Simulation summary

| formula | system | method | distance between the Ag-Ga neighbours that the load stretches most (at 0% strain) [Å] | radius of the largest empty sphere between nuclei at 0% strain [Å] |
|---|---|---|---|---|
| substitutional Ga at the Σ9 (221)[1-10] symmetric tilt grain boundary of fcc Ag | 0 K tensile test normal to the grain boundary with no lateral cell relaxation, one Ga atom for every 0.51 nm² of boundary, 80-site bicrystal model measuring 5.8 Å in its narrowest direction with a boundary every 14 Å, original gauge length for strain taken as the clean bicrystal's length | r²SCAN | 2.75 | 2.2 |